methylated amorphous SiO2 with 2.8 × 10¹⁴ Si-CH3/cm² and 1.4 × 10¹⁴ OH/cm² (SiOCH model), reaction OH* + MeSH → SMe* + H2O (MeSH = methanethiol), lateral cell area: 1.45 nm²
functional: optB88-vdW//r2SCAN+rVV10
remark: not checked against measurements; one patch of a glass that a learned potential made; the slab may have a lower form
reaction energy (from the separated reactants to the adsorbed products): 0.01 eV
reaction energy (from the separated reactants to the separated products): 0.36 eV
desorption energy of the gaseous product: 0.34 eV

SiN(CH3)2(ads) → N(CH3)2(ads) + Si(ads) on Si-terminated NiSi2(111)
functional: RPBE//rev-vdW-DF2
remark: not checked against measurements
reaction energy (each species adsorbed separately): -0.29 eV

surface reaction between MoF6* and SiH3* giving MoF5* and SiH3F* on molybdenum (111)
functional: RPBE//rev-vdW-DF2
remark: this method puts whole depositions too far uphill
reaction energy (each species adsorbed separately): -0.23 eV

the reaction Zn(N(CH3)2)(C2H5)* → Zn(N(CH3)2)* + C2H5* on W(110)
functional: r2SCAN+rVV10//rev-vdW-DF2
remark: this method puts whole depositions too far uphill
reaction energy (each species adsorbed separately): -0.85 eV

decomposition of surface-bound Co(PF3) to Co* and PF3* on Al/Co-terminated CoAl (110)
functional: r2SCAN+rVV10//rev-vdW-DF2
remark: this method puts whole depositions too far uphill; the energy of spin polarization is rev-vdW-DF2's; the program warned about an electronic state; the slab's lower magnetic state isn't used
reaction energy (each species adsorbed separately): -0.65 eV

conversion of adsorbed Al(CH3)3 and adsorbed CuI into adsorbed Al(CH3)3I and adsorbed Cu on Al-terminated θ-CuAl2(001)
functional: r2SCAN+rVV10//rev-vdW-DF2
remark: this method puts whole depositions too far uphill; the surface itself rearranges
reaction energy (each species adsorbed separately): 0.43 eV

reaction Sc(CH3NCH2)(N(CH3)2)* → Sc(N(CH3)2)* + CH3NCH2* on Al/Sc-terminated Al3Sc(111)
functional: RPBE//rev-vdW-DF2
remark: this method puts whole depositions too far uphill
reaction energy (each species adsorbed separately): 0.24 eV

fluorinated (0001)-oriented alpha-phase Al2O3, fluorine areal density 15.3×10¹⁴ cm⁻², ligand transfer F* + AlCl3 → Cl* + AlFCl2, which hands Cl to a top Al atom (originally bonded to 3 O and 3 F), lateral cell area of 1.37 nm²
functional: HSE06-D3(BJ)//r2SCAN+rVV10
remark: not checked against measurements; a surface atom is also pulled from its site; the product has a lower form
reaction energy (from the separated reactants to the separated products): 2.54 eV
desorption energy of the gaseous product: 1.77 eV

reaction Ru(CH2CHCH2)2(cod)* → Ru(CH2CHCH2)(cod)* + CH2CHCH2* on Ru(0001), cod: 1,5-cyclooctadiene
functional: r2SCAN+rVV10//rev-vdW-DF2
remark: this method puts whole depositions too far uphill
reaction energy (each species adsorbed separately): -2.73 eV

TiN(111), with a full layer of O in the places of the next N, and H on one O in three, reaction O-H* + HfCp2Me2 → O-Hf(C5H5)Me2* + CpH (HfCp2Me2 = bis(cyclopentadienyl)dimethylhafnium), 0.93 nm² cell
functional: rev-vdW-DF2//r2SCAN+rVV10
remark: not checked against measurements
reaction energy (from the separated reactants to the adsorbed products): -1.28 eV
reaction energy (from the separated reactants to the separated products): -0.67 eV
desorption energy of the gaseous product: 0.61 eV

reaction SiCH3* + H* → CH4* + Si* on Si-terminated ZrSi2(021) (axes c < a < b)
functional: optB88-vdW//rev-vdW-DF2
remark: not checked against measurements
reaction energy (each species adsorbed separately): 0.49 eV

hydroxylated monoclinic ZrO2(-111) facet bearing 4.5 bridging OH groups per square nanometer, reaction Ru(chd)(CO)3 → Ru(chd)(CO)2* + CO (Ru(chd)(CO)3 = tricarbonyl(1,3-cyclohexadiene)ruthenium), lateral cell area: 1.33 nm²
functional: rev-vdW-DF2//r2SCAN+rVV10
remark: not checked against measurements
reaction energy (from the separated reactants to the adsorbed products): 0.19 eV
reaction energy (from the separated reactants to the separated products): 0.48 eV
desorption energy of the gaseous product: 0.29 eV

SiH3SiH2* dissociation into SiH3* and SiH2* on the Ni/Si-terminated NiSi(111) surface
functional: r2SCAN+rVV10//rev-vdW-DF2
remark: not checked against measurements
reaction energy (each species adsorbed separately): -0.69 eV

a-Si3N4 with 4.3 NH2/nm² and 4.3 NH/nm², reaction N-H* + Hf(NMe2)4 → N-Hf(NMe2)3* + HNMe2 (Hf(NMe2)4 = tetrakis(dimethylamido)hafnium) at a full inhibitor layer of HCOOH (bound by HCOOH + NH2* → CHO2* + NH3; 4.3 per nm²), lateral cell area: 1.16 nm²
functional: ωB97M-V//r2SCAN+rVV10
remark: not checked against measurements; its edge-sharing tetrahedra may be unusually reactive; one patch of a glass that a learned potential made; the separated products may be too high; the slab has a lower form
reaction energy (from the separated reactants to the separated products): -1.01 eV

clean copper (111) surface, reaction BuPO3H2 → O2P(OH)Bu* + H* (by O-H scission; BuPO3H2 = butylphosphonic acid), lateral cell area: 1.48 nm²
functional: r2SCAN+rVV10
remark: not checked against measurements
reaction energy (from the separated reactants to the adsorbed products, with the surface annealed): -1.81 eV

non-crystalline HfO2 with 6.7 surface OH groups per square nanometer, reaction O-H* + Hf(MeCp)2Me2 → O-Hf(MeCp)2Me* + CH4 (Hf(MeCp)2Me2 = dimethylbis(methylcyclopentadienyl)hafnium) at a full inhibitor layer of acetic acid (bound by AcOH + OH* → C2H3O2* + H2O; 6.7 per nm²), less one molecule per cell,, lateral cell area: 1.19 nm²
functional: HSE06-D3(BJ)//r2SCAN+rVV10
remark: not checked against measurements; a surface atom is drawn up, over an unknown barrier; one patch of a glass that a learned potential made
reaction energy (from the separated reactants to the adsorbed products): -1.65 eV
reaction energy (from the separated reactants to the separated products): -1.53 eV

dissociation of adsorbed CH3CH2CH2 into adsorbed CH3CHCH2 and an adsorbed H atom on Si-terminated MnP-type RhSi(011) (axes b < a < c)
functional: r2SCAN+rVV10//rev-vdW-DF2
remark: not checked against measurements
reaction energy (each species adsorbed separately): 0.64 eV

SiBrCl(ads) → SiBr(ads) + Cl(ads) on Si-terminated tetragonal MoSi2(112)
functional: rev-vdW-DF2
remark: not checked against measurements; the surface itself rearranges
reaction energy (each species adsorbed separately): -0.30 eV

Si(100)-(2×1), with one OH and one H on each dimer, and every OH on the same side of the row, reaction BuSH → SBu* + H* (by S-H scission, opening one of the surface's Si-Si bonds; BuSH = butanethiol), 1.18 nm² cell
functional: r2SCAN+rVV10
remark: not checked against measurements
reaction energy (from the separated reactants to the adsorbed products, with the surface annealed): -0.43 eV

Al(CH3)Cl2* → Al(CH3)Cl* + Cl* on Ni(111)
functional: rev-vdW-DF2
remark: this method puts whole depositions too far uphill; a bond is so stretched that an adsorbate may be little more than its pieces
reaction energy (each species adsorbed separately): -0.17 eV

Me-amd* + H2O* → HMe-amd* + OH* on the Rh(111) surface, HMe-amd: N,N'-dimethylacetamidine, Me-amd: N,N'-dimethylacetamidinate
functional: RPBE//rev-vdW-DF2
remark: not checked against measurements
reaction energy (each species adsorbed separately): 0.59 eV

amorphous WO3 with 4.1 OH per nm² (a model of tungsten's native oxide), reaction O-H* + RuCp2 → O-Ru(C5H5)* + CpH (RuCp2 = bis(cyclopentadienyl)ruthenium), 1.46 nm² cell
functional: r2SCAN+rVV10
remark: not checked against measurements; one patch of a glass that a learned potential made; other bonds change too
reaction energy (from the separated reactants to the separated products): 0.31 eV
desorption energy of the gaseous product: 0.42 eV

Cu2O(100) slab with 5.6 bridge-bonded OH per nm² (native Cu oxide model), reaction [C5H7O2]* + Hf(NMe2)4 → NMe2* + [C5H7O2]Hf(NMe2)3* (Hf(NMe2)4 = tetrakis(dimethylamido)hafnium) at a full inhibitor layer of acetylacetone (enol) (bound by Hacac + OH* → C5H7O2* + H2O; 2.8 per nm²), lateral cell area: 1.43 nm²
functional: optB88-vdW//r2SCAN+rVV10
remark: not checked against measurements; a surface atom is drawn up, over an unknown barrier; in the adsorbed product the ligand only bridges to the surface
reaction energy (from the separated reactants to the adsorbed products): -0.23 eV

AlH(CH3)F* dissociation into AlHF* and CH3* on the Al/Ir-terminated IrAl(110) surface
functional: rev-vdW-DF2
remark: this method puts whole depositions too far uphill; a bond is so stretched that an adsorbate may be little more than its pieces
reaction energy (each species adsorbed separately): 0.26 eV